Simulation summary

trigonal NbSSe (P-3m1), 2D form, 2 monolayers by PBE+D3(BJ) → work function φ 5.6 eV
AgCu2Sn, (100)-cut slab, ca. 9 Å thick, in the ordered crystal's own setting, outermost Sn sites occupied by Ta by r2SCAN → work function φ 4.7 eV
RuCo2, (100) film, about 9 Å thick ({10-12} on the underlying hexagonal axes) by r2SCAN (remark: doubtful) → work function φ 4.4 eV
cubic ScTaFe2 (110) (Fm-3m), 4.3 Å thick film by r2SCAN (remark: doubtful) → work function φ 3.9 eV
tetragonal niobium arsenide (100) (I41md), 5.2 Å thick film by HSE03 (remark: doubtful: the k-mesh, or the interpolation on it, may be too coarse) → work function φ 4.5 eV
orthorhombic Ta3CN2 (010) (Ama2), 9.0 Å thick film by PBEsol → work function φ 4.7 eV
monoclinic Ta5Nb (100) (P2/m), 11.4 Å thick film by PBEsol → work function φ 4.1 eV
tetragonal TaVRu2 (110) (P4/mmm), 8.3 Å thick film by rSCAN → work function φ 4.8 eV
Al2AsSb (Cm), (010) surface, 7.9 Å film by PBEsol → work function φ 4.5 eV
Heusler ScCu2In (110) (Fm-3m), 11.2 Å thick film by PBE → work function φ 4.0 eV
tetragonal RuCoAl2 (110) (P4/mmm), 6.2 Å thick film by PBEsol → work function φ 4.9 eV
orthorhombic IrNiGeSi (100) (Pmn21), 5.3 Å thick film by PBE → work function φ 4.7 eV
rhombohedral NbSiC2 (11-20) (R3m), 9.6 Å thick film by optB88-vdW → work function φ 4.3 eV
orthorhombic CoNiAlAs (010) (Pmc21), 5.7 Å thick film by AM05 → work function φ 4.1 eV
B2 BeCo (110), 14.5 Å thick film by PBEsol → work function φ 5.1 eV
SnGe2 (P-3m1), (10-11) surface, 10.5 Å film, hydrogen-capped by PBE → work function φ 4.2 eV